| compound | case | functional | remark | effective coordination number around Sn | average bond distance of Sn to its bonded neighbors [Å] | effective coordination number around Zr | average bond distance of Zr to its bonded neighbors [Å] | effective coordination number around O | average bond distance of O to its bonded neighbors [Å] |
|---|---|---|---|---|---|---|---|---|---|
| monoclinic (P21/c) ZrO2 with Sn on 6.25% of the cation sites | clamped to the polar phase's (111) plane at 0% biaxial strain, in its own lowest orientation, one quasi-random Zr30Sn2O64 cell | r2SCAN+rVV10 | the monoclinic phase is strongly distorted | 5.9 | 2.073 | 6.2 | 2.129 | 3.2 | 2.129 |